DFT results

crystal  symmetry  system  method  remark  result
surface-hydroxylated (0001) α-Al2O3 (areal density of bridging OH = 15.3 nm⁻²)  -  surface Al atom (bonded to 5 O; 1.4 Å below the adsorbate-free surface's top heavy atom) beside the adsorbed product of the step O-MoCl4* + H2O → O-MoCl3(OH)* + HCl (earlier: MoCl5 binds at O-H and loses Cl as HCl), coverage = 0.73/nm2  PBEsol ΔSCF on r2SCAN+rVV10 geometries  its lab check passed, but had no case like this; the product may have lower forms  core-level Al 2p3/2 binding-energy shift (relative to the substrate's own line) 0.38 eV
am-SiO2 with a surface OH concentration of 4.1 per nm²  -  Sn atom (in C2H6NSn; bonded to N, and to 3 O of the surface) of the adsorbed product of the step O-H* + (O)2Sn(NMe2)2* → (O)3Sn(NMe2)* + HNMe2 (earlier: Sn(NMe2)4 binds at O-H and loses NMe2 as HNMe2, then the grafted group loses NMe2 as HNMe2 to another O-H), coverage = 0.69/nm2  r2SCAN ΔSCF on r2SCAN+rVV10 geometries  its lab check passed, but had no case like this; one small patch, and a learned potential made the glass; the surface is metastable, as it has a lower form; its calibration, in a metal, may not carry over; the product may have lower forms  core-level Sn 3d5/2 binding energy (from the vacuum level of the adsorbate-free surface, calibrated to one measured line) 493.40 eV
amorphous Si3N4 surface with 4.3 NH2 nm⁻² and 4.3 NH nm⁻²  -  reaction N-H* + Hf(MeCp)2Me(OMe) → N-Hf(MeCp)2(OMe)* + CH4 (Hf(MeCp)2Me(OMe) = methoxo(methyl)bis(methylcyclopentadienyl)hafnium) at a full inhibitor layer of acetylacetone (enol) (bound by Hacac + NH2* → C5H7O2* + NH3; 3.4 per nm²), less one molecule per cell,, 1.16 nm² periodic slab model  ωB97M-V//r2SCAN+rVV10  not checked against measurements; its edge-sharing tetrahedra may be unusually reactive; one patch of a glass that a learned potential made; the slab has a lower form  reaction energy (from the separated reactants to the adsorbed products) -0.09 eV
low-density a-InGaZnO4 (ρ = 5.24 g/cm³)  -  O atom (neighbours Ga at 1.82 Å (which has 5 O), Ga at 1.92 Å (4 O), Zn at 1.97 Å (4 O); 2.48 Å from the defect) at interstitial H (charge -1; as H on metal; nearest metals Ga at 1.6 Å, In at 2.0 Å, Ga at 2.9 Å, Ga at 3.1 Å and Ga at 3.1 Å)  r2SCAN  not checked against measurements; a learned potential made the glass; usually not the lowest form at this charge; without the cell's charged background, about 0.2 eV higher per unit of positive charge; with the core hole its sign may differ  initial-state O 1s binding-energy shift (relative to its element's mean in the defect-free film) -0.29 eV; initial-state O 1s binding-energy shift (relative to the same atom without the defect) -0.53 eV
a-GaZnO (Ga:Zn = 1:1)  -  Ga atom (neighbours O at 1.83, 1.86 and 1.97 Å; nearest metal Zn at 2.68 Å; 1.58 Å from the defect) with the most spin in its sphere at an O vacancy (charge +1; the missing O was bonded to 1 Ga and 2 Zn; nearest metals Ga at 1.6 Å, Zn at 1.8 Å, Zn at 2.3 Å, Ga at 3.1 Å and Ga at 3.5 Å)  LAK on r2SCAN geometries  a learned potential made the glass; this form is never the stable one in HSE06  net s spin on the atom (in its PAW sphere) 0.110 electrons; net p spin on the atom (in its PAW sphere) 0.118 electrons; net d spin on the atom (in its PAW sphere) 0.004 electrons
isolated neutral H–Sn diatomic system  -  lowest electronic state found, interaction energy divided by the bare nuclear Coulomb repulsion  scalar-relativistic r2SCAN  not checked against measurements  screening function (0.25 Å apart) 0.229; screening function (0.3 Å apart) 0.187; screening function (0.35 Å apart) 0.151; screening function (0.4 Å apart) 0.122; screening function (0.45 Å apart) 0.0988; screening function (0.5 Å apart) 0.0810
MeOH adsorbed on bare TiN(111), ending in Ti  -  molecularly adsorbed at 1.08 per nm²  RPBE  the slab's magnetism is unchecked; at best metastable, as a reacted form is lower in r2SCAN+rVV10  shortest bond from adsorbate O to surface Ti 2.41 Å
monoclinic hafnium(IV) oxide  P2_1/c  tellurium dopant on an oxygen site (Te_O), O site in a shell of 4 Hf, mean radius 2.20 Å, charge states +6 and +5 with net moments of 0 μB and 1 μB respectively  HSE06  it has rearranged away from the named sites; one charge is never the lowest (negative U); an unsure charge correction; one vibration describes it poorly; the host also self-traps holes; such barriers missed their lab check, and real ones can be far lower  classical capture barrier from the configuration-coordinate curves (hole capture at charge +5) 0.12 eV; Marcus capture barrier (hole capture at charge +5) 0.08 eV